Computed values

Calculations on CrTiO5 (space group Cc) with r2SCAN yield a crystallographic density Dx of 3.17 g/cm^3, a signed distance to the hull of all other phases (positive above) of 28 meV/atom and a cohesive energy Ec of 5.55 eV/atom.

With r2SCAN, we obtain for TiW3 (space group Immm) a crystallographic density Dx of 15.71 g/cm^3, a signed distance to the hull of all other phases (positive above) of 23 meV/atom, a cohesive energy Ec of 7.20 eV/atom and a total density of states (TDOS) at EF of 0.74 per eV per atom.

With r2SCAN, we obtain for Mn2CoGa (space group P4/nmm) a crystallographic density Dx of 7.65 g/cm^3, a signed distance to the hull of all other phases (positive above) of 15 meV/atom, a cohesive energy Ec of 3.76 eV/atom and a total density of states (TDOS) at EF of 0.40 per eV per atom.

Calculations on ZnTi2N3 (space group R3m) with r2SCAN yield a crystallographic density Dx of 5.50 g/cm^3, a signed distance to the hull of all other phases (positive above) of 64 meV/atom, a cohesive energy Ec of 5.49 eV/atom and a total density of states (TDOS) at EF of 0.31 per eV per atom.